PtSn(10$\bar{1}$1) (P6$_3$/mmc)/BaHCl(101) (P4/nmm) by r2SCAN+rVV10 (remark: this method failed a lab check: work of separation) → separation work 0.91 J/m^2
monolayer In2Se3-tet stacked on monolayer ZrS$_3$ by HSE06 with r2SCAN's spin-orbit shift → computed E$_g$(ZrS$_3$) 2.013 eV, computed E$_g$(In$_2$Se$_3$-tet) 1.504 eV
a-Ti$_{0.9}$Mg$_{0.1}$O$_{1.9}$/4H-SiC interface by r2SCAN with hybrid band edges (remark: a learned potential made the glass; this method failed a lab check: barrier for electrons) → conduction band offset (Ti$_{0.9}$Mg$_{0.1}$O$_{1.9}$ relative to 4H-SiC) -0.437 eV
CdS(110) (F$\bar{4}$3m) with a CaTe(100) (Fm$\bar{3}$m) overlayer by r2SCAN+rVV10 with HSE06 band edges → valence band offset E$_v$(CaTe) − E$_v$(CdS) 1.04 eV, conduction band offset E$_c$(CaTe) − E$_c$(CdS) 0.95 eV
β-Ga$_2$O$_3$(001)/CaAg interface by r2SCAN with HSE06 band edges (remark: this method failed its lab check) → n-type Schottky barrier height 0.24 eV, p-type Schottky barrier height 3.95 eV
Nb$_3$B$_4$(001) (Immm)/YF$_3$(010) (Pnma) by r2SCAN+rVV10 (remark: this method failed a lab check: work of separation) → separation work 1.08 J/m^2
Pd$_2$Si(10$\bar{1}$0) (P$\bar{6}$2m)/MgAg(110) (Pm$\bar{3}$m) by r2SCAN+rVV10 → separation work 2.41 J/m^2, d$_{min}$ (film–substrate) 2.49 Å, Φ(Pd$_2$Si) − Φ(MgAg) 0.61 eV
P-4m2 AlInP2(112) [zincblende (110)] on P-4m2 AlInAs2(112) [zincblende (110)], fit 2 by HSE06 hybrid DFT (remark: not checked against measurements) → valence band offset E$_v$(AlInP$_2$) − E$_v$(AlInAs$_2$) -0.54 eV, conduction band offset E$_c$(AlInP$_2$) − E$_c$(AlInAs$_2$) 0.23 eV